First-principles data

Formula; Space group; Case; Functional; Result
NbW2S3Se3; -; nanosheet; GFN1-xTB (tight binding); density of states within about 0.4 eV of the Fermi level 0.446 states/eV per atom
W2Mo(0 0 1); Fmmm, #69; 13.4 Å thick; DFT (PBEsol); density of states within about 0.2 eV of the Fermi level 0.627 states/eV per atom